compound & symmetry & system & theory & remark & result \\
\hline
GaP & F-43m & slip by 1/6[11-2] on (111), in the glide set & DFT-r2SCAN & not checked against measurements & unstable SFE with out-of-plane relaxation only 1437 mJ/m²; position of the unstable stacking fault as a fraction of the slip vector (normal relaxation only) 0.5; maximum restoring stress, relaxation along the plane normal only 21.27 GPa; γ-surface energy at the full slip vector, atoms relaxed only perpendicular to the slip plane 46.4 mJ/m² \\
surface reaction AlO(ads) → Al(ads) + O(ads) on Mo(110) & - & - & r2SCAN+rVV10//rev-vdW-DF2 & this method puts whole depositions too far uphill & Δ_rE for separately adsorbed species -0.33 eV \\
gas-phase dissociative ionization e⁻ + ZrCl3(SMe) → ZrCl3 + SMe⁺ + 2 e⁻ & - & - & CCSD(T)//ωB97X-D3(BJ) & not checked against measurements & thermochemical threshold at 0 K 12.82 eV \\
(0001) plane of low quartz (α-SiO₂) with a silanol number of 9.7 OH/nm² (all geminal) & - & ordered monolayer of the aminosilane C10H17NSi (O-H* + R-SiMe2(NMe2) → O-SiMe2R* + HNMe2, R = phenyl) & BEEF-vdW on rev-vdW-DF2 geometries & not checked against measurements; a small difference, which magnifies errors; at one density or more, includes a rearrangement of the surface & incremental reaction energy per added molecule (2.44 → 3.25 nm⁻², negative if exothermic) 2.4 eV \\
Si(100)-(2×1), with one H on each dimer atom & - & C atom (in C4F5; bonded to 2 F and C; 3.4 Å above the adsorbate-free surface's top heavy atom) of reacted hexafluorobutadiene (split into C4F5 (on Si) and F (on Si)), coverage 0.85 per nm² & PBEsol ΔSCF on r2SCAN+rVV10 geometries & not checked against measurements; other products may be lower; less sure, as electrons probably drifted into a level that the hole pulls down & C 1s core-electron binding energy shift (ΔCEBE) relative to C bound to 2 F and C in an isolated C₄F₆ molecule -2.31 eV \\
neutral Al atom interacting with a neutral Nb atom in vacuum & - & lowest electronic state found, head-on collision, by centre-of-mass energy & scalar-relativistic Hartree-Fock & not checked against measurements & r_min at 1000 eV 0.511 Å; r_min at 3000 eV 0.3371 Å \\
initially clean InP(110) after adsorption of 10.9 H atoms per nm² & - & removal of one surface atom as InH3(g), 1.47 nm² cell & rev-vdW-DF2//r2SCAN+rVV10 & not checked against measurements; a rebuilt layer, which a real surface needn't reach; an upper bound & removal energy at the easiest site found, with any ligands taken from the surface 2.87 eV \\
Si substituting for Co at the coincidence interface of B20 CoSi(001) with bcc Ta(110) & - & one antisite atom per 1.15 nm², matched at 6:15 surface cells, rotated by 1°, Ta strained by 2.7% and -3.2% & DFT-r2SCAN & this method missed its lab check; an idealized interface, with no sites tried inside the Ta; the host has moments that may be an artifact; the interface was relaxed in a higher electronic state; the conductor would break within itself first & work-of-separation change per antisite atom, Rice–Wang, CoSi fracture surface (embrittling if negative) -0.13 eV; change in the work of separation per unit area, antisite atom on the CoSi fracture surface -0.02 J m-2 \\
strontium-doped tetragonal HfO₂ (P42/nmc) with a dopant cation fraction of 6.25%, compensating oxygen vacancies at a site fraction of 3.12% and the dopants filling neighboring cation planes one by one along the polar phase's c direction & - & stress-free, Hf30Sr2O62 cell & DFT-HSE06 & not checked against measurements; the tetragonal cell is distorted, and is tetragonal only on average & smallest pseudocubic lattice constant 5.112 Å; median of the three pseudocubic lattice parameters 5.121 Å; max(a_pc, b_pc, c_pc) 5.165 Å \\
bare Co(0001) & - & O atom (in ClMoO2; bonded to Mo, and to 3 Co of the surface) of reacted MoO2Cl2 (split into ClMoO2 (on Co) and Cl (on Co)), coverage 1.19 per nm² & r2SCAN+rVV10 & other products may be lower & bond distance R(O–Mo) 1.88 Å; shortest O–Co bond length to the surface 2.03 Å; longest adsorbate–surface O–Co bond 2.18 Å; vertical distance above the highest heavy atom of the adsorbate-free surface 1.5 Å \\
aqueous reaction Si(OSiH₃)₂(NH₂)-NHSiH₃ + H₃O⁺ (acid hydrolysis of the Si-N bond, silicon oxynitride cluster model) & - & 3 further explicit waters, etchant at 1 mol/L, associative path & ωB97M-V/C-PCM//B3LYP-D4 & this method missed its lab check; in ωB97M-V/SMD it lies below a neighboring minimum, so is no barrier from that side & ΔG‡(TS2, H transfer) measured from the separated reactants at 25 °C 13.7 kJ/mol \\
electron-induced cleavage of a free Ni(CO)(N₂) molecule into neutral Ni(CO), the N₂⁺ fragment ion and 2 outgoing electrons & - & - & r2SCAN-D4//ωB97X-D3(BJ) & not checked against measurements & thermochemical threshold at 0 K 17.02 eV \\
one Cl atom replacing one O atom in amorphous In-Ga-Zn oxide (In:Ga:Zn atomic ratio 3:2:1) & - & at an O site originally bonded to Ga at 1.88 Å, Ga at 1.89 Å, In at 2.25 Å, In at 2.29 Å & DFT-HSE06 & a learned potential made the glass; not checked against measurements; one site in one model & reaction energy ΔE for V_O (charge 0) + ½Cl₂ → filled site (charge +1) with E_F at the conduction band minimum (negative if favourable) -0.92 eV; reaction energy ΔE for V_O (charge +2) + ½Cl₂ → filled site (charge +1) with E_F at the conduction band minimum (negative if favourable) -1.33 eV \\
amorphous indium gallium zinc oxide with an atomic ratio of In:Ga:Zn = 2:1:1 & - & O atom (bonded to 1 In and 2 Ga at 1.85 to 2.24 Å), defect-free, quenched sample 2 & r2SCAN with semicore states & such values missed their lab check; a learned potential made the glass & ¹⁷O quadrupolar coupling constant C_Q 4.58 MHz \\
rhombohedral aluminum fluoride & - & Siᵢ & r2SCAN with HSE06 band edges & a lower state may be missing; an unsure finite-size correction; the host's gap may be too narrow & (2+/0) level relative to the valence band maximum 6.34 eV; (2+/0) level's depth below the conduction band minimum 4.18 eV \\
neutral Rh atom interacting with a neutral Te atom in vacuum & - & lowest electronic state found, positive if the Te end is positive & scalar-relativistic r2SCAN & - & μ(R = 1.4 Å) 0.28 D; μ(R = 1.5 Å) -0.02 D; μ(R = 1.6 Å) -0.28 D; μ(R = 1.8 Å) -0.61 D; μ(R = 2 Å) -1.76 D; μ(R = 2.2 Å) -2.14 D \\
interstitial H in amorphous In-Ga-Zn oxide (In:Ga:Zn = 1:3:6) & - & 154-atom sample no. 3 & HSE06 (relaxed in HSE06) & a learned potential made the glass; not checked against measurements; the RPA puts such levels lower in energy & conduction band minimum minus the (+1/-1) transition level from the lowest formation energy over sites in each charge state (only the hydride included for -1) -0.53 eV; (+1/-1) charge transition level below the conduction band minimum, between the most stable site of each charge state -0.53 eV \\
low-density amorphous InGaZnO₄ (4.75 g/cm³) & - & O atom (bonded to 2 In and 1 Zn; 3.74 Å from the defect) at interstitial H (charge +1; as a hydroxyl; nearest metals Ga at 2.4 Å, In at 2.7 Å, Zn at 2.9 Å, In at 2.9 Å and Zn at 3.2 Å) & LAK on r2SCAN geometries & such values missed their lab check; a learned potential made the glass & ¹⁷O quadrupolar coupling constant C_Q 4.64 MHz \\
LaF3(0001) & - & reaction La(OCH3)* + 2 F* → La vacancy + LaF2(OCH3)(g) at a top La atom (originally bonded to 9 F), 1.33 nm² cell & r2SCAN+rVV10 & not checked against measurements & ΔE_des of the etch product 6.39 eV \\
wurtzite AlN alloyed with Mg and Ti at 8.33% and 8.33% of the cation sites, respectively & - & (0001) film at +1% biaxial strain, one quasi-random Al40Mg4Ti4N48 cell & DFT (LDA) & not checked against measurements & unit-cell dimension a 3.162 Å; c lattice parameter 4.899 Å \\
Nb₂AlC MAX phase & - & - & LAK & not checked against measurements & a-axis ρ₀λ figure of merit in the constant-mean-free-path approximation 10.0 ×10⁻¹⁶ Ω m²; ρ₀λ product along c (constant mean free path approximation) 43.6 ×10⁻¹⁶ Ω m²; (ρ₀λ)_avg, average over transport directions, constant mean free path 13.5 ×10⁻¹⁶ Ω m² \\
gallium arsenide & No. 216 & substitutional C on the Ga site at a perfect screw dislocation, Burgers vector 1/2⟨110⟩, line along ⟨110⟩, core structure: glide set, reconstructed with a double period, one defect per 16.0 Å of line & DFT-r2SCAN & not checked against measurements & (+1/-1) transition level above the bulk valence band maximum for the defect at the dislocation core 0.43 eV; charge transition level ε(+1/0) in the bulk, relative to the VBM 0.85 eV \\
monoclinic hafnium oxide & No. 14 & As_O, on the O site with 4 Hf neighbours at a mean 2.20 Å, net spin 0 μB at charge +3 and 1 μB at charge +2, in a metastable form at charge +2 & DFT-HSE06 & it has rearranged away from the named sites; one charge is never the lowest (negative U); such barriers missed their lab check, and real ones can be far lower & Marcus-theory energy barrier to electron capture, initial charge +3 0.01 eV \\
gaseous Ru(guan)2 & - & guan: N,N'-diisopropyl-2-dimethylamidoguanidinato & ωB97M-V//PBE0-D3(BJ) & - & ground-state spin multiplicity 3 \\
Ga3 Pd1 Sr1 & No. 63 & r2SCAN structure, axes c < a < b & LAK + Boltzmann transport with a constant mean free path & not checked against measurements & transverse orbital magnetoresistance Δρ/ρ at Bλ = 100 T nm (averaged over three axes) 2.6 %; transverse orbital magnetoresistance Δρ/ρ at Bλ = 1000 T nm (averaged over three axes) 50 %; relative resistivity change from orbital motion in a longitudinal magnetic field, averaged over three axes at Bℓ = 100 T nm 1.4 %; relative resistivity change from orbital motion in a longitudinal magnetic field, averaged over three axes at Bℓ = 1000 T nm 23 % \\
an isolated pair of neutral N and Hf atoms & - & lowest electronic state found, head-on collision, by centre-of-mass energy & scalar-relativistic ωB97M-V & not checked against measurements & r_min at 300 eV 0.656 Å; r_min at 1000 eV 0.4555 Å; r_min at 3000 eV 0.3067 Å \\
wurtzite Al₀.₆₇Sc₀.₃₃N alloyed with B at 16.7% of the cation sites & - & stress-free, one quasi-random Al24Sc16B8N48 cell, uniform polarization reversal through the layered hexagonal structure & DFT-PBEsol & - & half the switched polarization along c 99.9 μC cm⁻² \\
adsorbed CHCHCHCC on Al-terminated RuAl(100) & - & - & rev-vdW-DF2 & - & net atoms-in-molecules (AIM) charge of the adsorbate -3.49 e; ΔΦ_ads at an area of 1.07 nm² per adsorbate 0.52 eV; upper end of the adsorbate's harmonic vibrational spectrum 2985 cm-1 \\
V_O in an amorphous-HfO₂ stack between Ti₃AlC(001) electrodes & - & 2.1 Å from the electrode's outer plane at interface 2, at a site bonded to 2 Hf + 1 Ti, 7.2×10¹³ per cm² & DFT-HSE06 & one site in one model; run without spin; not checked against measurements & formation energy with E_F at the electrode Fermi level, relative to O₂ molecules 5.58 eV; gettering energy of this site's O into interior interstitial sites of the electrode (negative = favorable) 1.35 eV; scavenging energy for moving this site's O into an existing C vacancy in the electrode (negative = favourable) 0.00 eV; energy cost of taking O from this site to the nearer interface (negative = energy gain) 0.29 eV \\
gallium nitride & - & Si_Ga-Hᵢ associate, charge 0, Cs symmetry & HSE06 at r2SCAN's lattice & - & H–Si bond length at the defect 1.593 Å \\
AlN(0001), with OH on three in four of the top Al atoms and H2O on the rest & - & etch step *Al + *OH + HF(g) + NH3(g) → *Al-F + H2O(g) + NH3(g) (HF turning OH into H2O, with NH3 as the proton's relay), 1.00 nm² cell & transition-state theory on HSE06-D3(BJ)//r2SCAN+rVV10 & not checked against measurements; a barrierless path may exist; a higher saddle may lie on the way; other bonds change too; the polar slab has an unscreened field; the products lie above the transition state; the saddle covers only a later part of the step; the surface is metastable, as it has a lower form & common logarithm of the barrier-crossing rate coefficient in s⁻¹ from the beginning of the reaction path at 25 °C 0.9; common logarithm of the barrier-crossing rate coefficient in s⁻¹ from the beginning of the reaction path at 250 °C 6.3; common logarithm of the barrier-crossing rate coefficient in s⁻¹ from the beginning of the reaction path at 600 °C 9.1 \\
Σ3 (112)[1-10] symmetric tilt grain boundary in fcc Al & - & - & r2SCAN + Landauer transport & this method missed its lab check & AR 0.341 fΩ m²; R̄ 32.6 %; ballistic Landauer conductance per unit area 0.9562 ×10¹⁵ S/m² \\